First-principles data

According to DFT-HSE06, the Cl-Ga pair (Cl(O)–Ga(Zr)) in baddeleyite (zirconium dioxide) (charge +1, spin 1/2, on the O site with 3 Zr at a mean 2.09 Å, about C1 symmetry, nucleus: Zr with 7 O at 2.05 to 2.30 Å, 2.05 Å from the atom with the most spin) (remark: this charge is never the stable one) has an e²qQ/h (⁹¹Zr) of 43.7 MHz, an asymmetry parameter η of 0.84, a local spin population from Voronoi analysis of -0.020 electrons, a s contribution to the site's PAW-sphere spin magnetisation of -0.003 electrons, a spin-up minus spin-down p occupation in the atom's PAW sphere of -0.001 electrons and a d contribution to the site's PAW-sphere spin magnetisation of -0.015 electrons.